formula  space group  functional  result
Yb(SeO3)Cl  #62  DFT-r2SCAN  ⟨q_Bader⟩(Yb) 2.22 e; ⟨q_Bader⟩(Se) 2.14 e; ⟨q_Bader⟩(Cl) -0.75 e; ⟨q_Bader⟩(O) -1.20 e
SnV4Se8  #216  DFT-r2SCAN  ⟨q_Bader⟩(Sn) 1.20 e; ⟨q_Bader⟩(V) 1.36 e; ⟨q_Bader⟩(Se) -0.83 e